Crystal; Case; Theory; Remark; Result
Hf₀.₅Zr₀.₅O₂ (Pca2₁); (001) layer under equibiaxial strain of -1%, one Hf₁₆Zr₁₆O₆₄ special quasi-random cell, domain-wall-free switching through Pbcm with oxygen displaced across the cation layers; r²SCAN; not checked against measurements; "switching barrier E_b 159.8 meV per formula unit; ferroelectric polarization P_s along c, half of the total reversal 2P_s 67.5 μC/cm²"
polar orthorhombic (Pca21) HfO2 with Pb on 3.12% of the cation sites and compensating vacancies on 1.56% of the O sites; stress-free, one quasi-random Hf31PbO63 cell, uniform polarization reversal through the tetragonal structure; r2SCAN+rVV10; "not checked against measurements; the tetragonal structure is no minimum here, so the path may pass by others"; "switching barrier E_b 85.2 meV per formula unit; energy difference between the reversed and initial states at fixed dopant positions 44.1 meV per formula unit; ferroelectric polarization P_s along c, half of the total reversal 2P_s 49.2 μC/cm²"
scandium-doped wurtzite GaN (25% of cation sites); film orientation (0001), biaxial strain -2%, one Ga₃₆Sc₁₂N₄₈ SQS, switching path: uniform, via layered hexagonal; LDA; not checked against measurements; "switching barrier E_b 505.4 meV per formula unit; energy difference between the reversed and initial states at fixed dopant positions 1.4 meV per formula unit"
polar Pca2₁ ZrO₂ containing Gd on 6.25% of cation sites together with compensating O-site vacancies on 1.56% of O sites; film orientation (111), biaxial strain +1%, one Zr₃₀Gd₂O₆₃ SQS, switching path: uniform, polar ↔ spacer layer swap; r2SCAN+rVV10; not checked against measurements; "switching barrier E_b 15.6 meV per formula unit; energy difference between the reversed and initial states at fixed dopant positions 1.1 meV per formula unit; ferroelectric polarization P_s along c, half of the total reversal 2P_s 44.9 μC/cm²; out-of-plane spontaneous polarization 25.8 μC/cm²"
scandium-doped wurtzite GaN (41.7% of cation sites); film orientation (0001), biaxial strain +1%, one Ga₂₈Sc₂₀N₄₈ SQS, switching path: uniform, via layered hexagonal; PBEsol; not checked against measurements; "switching barrier E_b 187.4 meV per formula unit; energy difference between the reversed and initial states at fixed dopant positions -1.3 meV per formula unit"
charge-compensated Al/Y co-doped polar orthorhombic HfO₂ (Pca2_1) with Al on 6.25% and Y on 6.25% of cation sites and vacancies on 3.12% of O sites; stress-free, single Hf₂₈Al₂Y₂O₆₂ special quasirandom structure, lowest-barrier path found without constraints for polarization reversal in 32 formula units; r2SCAN+rVV10; "not checked against measurements; the polar phase is strongly distorted"; switching barrier E_b 27.5 meV per formula unit
polar Pca2₁ HfO₂ containing Mg on 3.12% of cation sites together with compensating O-site vacancies on 1.56% of O sites; (111) layer under equibiaxial strain of -2%, one Hf₃₁MgO₆₃ special quasi-random cell, domain-wall-free switching through Pbcm with oxygen displaced across the cation layers; r²SCAN; not checked against measurements; "switching barrier E_b 158.6 meV per formula unit; energy difference between the reversed and initial states at fixed dopant positions 0.9 meV per formula unit; ferroelectric polarization P_s along c, half of the total reversal 2P_s 66.5 μC/cm²"
Ce-substituted Pca2₁ HfO₂, 6.25% of cation sites; (001) film, in-plane biaxial strain +2%, a single quasi-random Hf₃₀Ce₂O₆₄ configuration, best (lowest) unconstrained path found for reversing P in 32 f.u.; HSE06 on r2SCAN+rVV10 geometries; "not checked against measurements; the path passes a structure below both polar states; its saddle is one of uniform reversal"; switching barrier E_b 10.1 meV per formula unit
polar Pca2₁ ZrO₂ containing Mg on 3.12% of cation sites together with compensating O-site vacancies on 1.56% of O sites; film orientation (001), biaxial strain -3%, one Zr₃₁MgO₆₃ SQS, switching path: uniform, polar ↔ spacer layer swap; r²SCAN; not checked against measurements; "switching barrier E_b 51.7 meV per formula unit; energy difference between the reversed and initial states at fixed dopant positions 28.6 meV per formula unit; ferroelectric polarization P_s along c, half of the total reversal 2P_s 57.9 μC/cm²"
Si-substituted Pca2₁ Hf₀.₅Zr₀.₅O₂, 6.25% of cation sites; film orientation (111), biaxial strain -1%, one Hf₁₅Zr₁₅Si₂O₆₄ SQS, switching path: uniform, polar ↔ spacer layer swap; r2SCAN+rVV10; "not checked against measurements; another path to the same state is lower"; switching barrier E_b 37.2 meV per formula unit
polar Pca2₁ Hf₀.₅Zr₀.₅O₂ containing Y on 6.25% of cation sites together with compensating O-site vacancies on 1.56% of O sites; (001) layer under equibiaxial strain of 0%, one Hf₁₅Zr₁₅Y₂O₆₃ special quasi-random cell, domain-wall-free polarization reversal through the tetragonal phase; HSE06 on r2SCAN+rVV10 geometries; not checked against measurements; switching barrier E_b 45.8 meV per formula unit
yttrium-doped wurtzite AlN (16.7% of cation sites); film orientation (0001), biaxial strain +3%, one Al₄₀Y₈N₄₈ SQS, switching path: uniform, via layered hexagonal; LDA; not checked against measurements; "switching barrier E_b 183.6 meV per formula unit; energy difference between the reversed and initial states at fixed dopant positions 2.1 meV per formula unit"